First-principles data

compound & space group & system & method & remark & result & observed \\
\hline
HfNb2 & P-3m1 & (11-20) surface, 9.4 Å film & DFT-PBE & doubtful: it includes the strain energy of another functional's geometry & specific surface energy 1.89 J/m2 & - \\
ordered Sn$_{0.5}$Ge$_{0.3}$Si$_{0.2}$ & R3m & - & DFT-PBEsol & - & formation energy 0.11 eV/atom & - \\
orthorhombic Sb2Se3 & Pnma & sheet, 1 layer & DFT (LDA) & - & computed E$_{g}$ 0.76 eV & bulk Sb2Se3 (orthorhombic, Pnma): band gap 1.2 eV \\
CoAl & R-3m & (11-20) surface, 9.4 Å film & DFT-PBEsol & - & magnetization M 0.37 μB/atom & - \\